At the DFT (r2SCAN) level, LiMnNBr [No. 187] (at 4 GPa) shows a magnetization M of 0.9 μB/atom.
At the PBE+U level, LiCuMnF6 [No. 102] shows a magnetization M of 0.3 μB/atom.
At the WC level, Fe3TlTe3 [No. 176] shows a magnetization M of 0.9 μB/atom.
At the DFT (r2SCAN) level, a sheet of VOBr (-0.75% biaxial strain in its plane) shows a magnetization M of 0.7 μB/atom.
According to DFT-PBE, CuVOTe [No. 129] has a magnetization M of 0.5 μB/atom.
According to r2SCAN+rVV10, Cr3SiP [No. 113] (remark: doubtful) has a magnetization M of 0.2 μB/atom.
According to DFT-PBE, Mn6Ga2CN [P4/mmm] (-2.25% uniaxial strain along [001]) has a magnetization M of 0.7 μB/atom.
At the DFT-PBEsol level, Sc2FeAlO6 [R3] shows a magnetization M of 0.5 μB/atom.